First-principles data

r²SCAN molecular dynamics gives the recoil ejection of SiF3 from the surface of Si(111), with one H on each top Si atom, then modified (added HF: 5.2 per nm²) (kick along the outward normal to the group SiF3 as a whole, which has 1 Si-Si bond to the surface and whose Si lies 1.13 Å below the highest atom, 1.15 nm² cell at 0 K, one trajectory after a recoil of 6.271 eV) a change in SiF<sub>3</sub> height from 0 to 146.8 fs of 3.50 angstrom and a change in SiF<sub>3</sub> height from 0 to 191.8 fs of 4.00 angstrom.